Formula & Space group & System & Method & Remark & Result \\
\hline
one excess Ta atom in hydrogenated a-SiN at 20 at.% H & - & in the +1 charge state, mean over the most stable site of each cell & r²SCAN & this method missed its lab check; the glass is a bond-switching model & distance from Ta to its nearest atom 1.74 Å \\
Ag & Fm-3m & Ta on Ag's site at the 1/2⟨110⟩ edge dislocation, b = 1/2⟨110⟩, ξ ∥ ⟨112⟩, (111) glide plane, defect repeated periodically every 9.9 Å along the line & PBEsol & - & distance from Ta to its nearest atom (at the core) 2.79 Å; Löwdin charge of Ta (at the core) -0.33 e; distance of its best site from the core's centre 6.3 Å; excess Voronoi volume of its best site in the clean core -1.3 % \\